First-principles data

- Ta₅Nb₆Sb [Immm]: DFT-r2SCAN density of states at the Fermi level with spin-orbit coupling 1.15 per eV per atom
- Ce2Os2Si2C [C2/m]: DFT-r2SCAN density of states at the Fermi level with spin-orbit coupling 0.45 per eV per atom
- HfTi3N [Pmn21]: DFT-r2SCAN density of states at the Fermi level with spin-orbit coupling 0.59 per eV per atom, cohesive energy including spin-orbit coupling 5.79 eV/atom
- iron monostannide (FeSn) [Pmma]: DFT-r2SCAN density of states at the Fermi level with spin-orbit coupling 0.49 per eV per atom
- TbIrSi₃ [I4mm]: DFT-r2SCAN density of states at the Fermi level with spin-orbit coupling 0.24 per eV per atom
- hafnium metal (Hf) [Cmcm]: DFT-r2SCAN density of states at the Fermi level with spin-orbit coupling 0.94 per eV per atom, cohesive energy including spin-orbit coupling 5.97 eV/atom [experiment: Hf (P63/mmc): cohesive energy = 620.1 kJ/mol (enthalpy of atomisation at 298 K)]
- TiH₂Te₂ [C2/m]: r2SCAN+rVV10 density of states at the Fermi level with spin-orbit coupling 0.28 per eV per atom
- K2CdTl3 [Cm]: DFT-r2SCAN density of states at the Fermi level with spin-orbit coupling 0.37 per eV per atom
- Dy₃Ir₄Ge₁₃ [Pm3̄n]: DFT-r2SCAN density of states at the Fermi level with spin-orbit coupling 0.33 per eV per atom
- CaTa₃S₆ [P6₃/mcm]: DFT-r2SCAN density of states at the Fermi level with spin-orbit coupling 0.33 per eV per atom, cohesive energy including spin-orbit coupling 5.76 eV/atom
- MgPd₉Sb₂ [P4/mmm]: DFT-r2SCAN density of states at the Fermi level with spin-orbit coupling 0.22 per eV per atom
- YIr₄B₄ [P4₂/n]: DFT-r2SCAN density of states at the Fermi level with spin-orbit coupling 0.25 per eV per atom, cohesive energy including spin-orbit coupling 6.65 eV/atom
- KTa₂Te₄ [C2/m]: r2SCAN+rVV10 density of states at the Fermi level with spin-orbit coupling 0.45 per eV per atom
- La₇CoPt₄ [Cm]: DFT-r2SCAN density of states at the Fermi level with spin-orbit coupling 0.71 per eV per atom, cohesive energy including spin-orbit coupling 5.17 eV/atom
- NbRh4Pt2 [P1]: DFT-r2SCAN density of states at the Fermi level with spin-orbit coupling 1.13 per eV per atom, cohesive energy including spin-orbit coupling 5.71 eV/atom
- Ca₃OsN₃ [P6₃/m]: DFT-r2SCAN density of states at the Fermi level with spin-orbit coupling 0.34 per eV per atom, cohesive energy including spin-orbit coupling 4.87 eV/atom
- Ca₃CmTi₄O₁₂ [Pm]: r2SCAN+U density of states at the Fermi level with spin-orbit coupling 0.15 per eV per atom
- Co2RhPt3 [Cmmm]: DFT-r2SCAN density of states at the Fermi level with spin-orbit coupling 0.70 per eV per atom, cohesive energy including spin-orbit coupling 5.09 eV/atom
- HfIr₂Al₃ [Pmc2₁]: DFT-r2SCAN density of states at the Fermi level with spin-orbit coupling 0.32 per eV per atom, cohesive energy including spin-orbit coupling 5.79 eV/atom
- BaIrSn [C2/m]: DFT-r2SCAN density of states at the Fermi level with spin-orbit coupling 0.40 per eV per atom
- CaIrZn11 [C2/m]: DFT-r2SCAN density of states at the Fermi level with spin-orbit coupling 0.36 per eV per atom, cohesive energy including spin-orbit coupling 2.11 eV/atom
- Ca8Pt2Au3 [Cmmm]: DFT-r2SCAN density of states at the Fermi level with spin-orbit coupling 0.45 per eV per atom
- Ca₂Pt₄CuGe₃ [P4̄m2]: DFT-r2SCAN density of states at the Fermi level with spin-orbit coupling 0.55 per eV per atom
- ThTiAsO [P4/nmm]: DFT-r2SCAN density of states at the Fermi level with spin-orbit coupling 0.19 per eV per atom
- Y₃Au₇Si₄ [C2/m]: DFT-r2SCAN density of states at the Fermi level with spin-orbit coupling 0.28 per eV per atom
- Y₁₂Co₆Pt [Im3̄]: DFT-r2SCAN density of states at the Fermi level with spin-orbit coupling 0.84 per eV per atom, cohesive energy including spin-orbit coupling 4.46 eV/atom
- Ni12Sn3Te [P4/mmm]: DFT-r2SCAN density of states at the Fermi level with spin-orbit coupling 0.48 per eV per atom
- Sc₃Cu₂Au [P3̄m1]: DFT-r2SCAN density of states at the Fermi level with spin-orbit coupling 0.61 per eV per atom
- HfV₈W₃ [P3m1]: DFT-r2SCAN density of states at the Fermi level with spin-orbit coupling 0.53 per eV per atom, cohesive energy including spin-orbit coupling 5.53 eV/atom
- CrIrAl₅ [P4/mmm]: DFT-r2SCAN density of states at the Fermi level with spin-orbit coupling 0.36 per eV per atom, cohesive energy including spin-orbit coupling 4.41 eV/atom
- La₂Au₂Al [C2/m]: DFT-r2SCAN density of states at the Fermi level with spin-orbit coupling 0.83 per eV per atom
- Mg₄In₅Sn₂ [P2/m]: DFT-r2SCAN density of states at the Fermi level with spin-orbit coupling 0.37 per eV per atom